formula, space group, method, magnetization M [μB per atom]
Cu12MgAl3S15Cl, R3m, r²SCAN, 0.00
Ti4Be5Si3, P2/m, r²SCAN, 0.00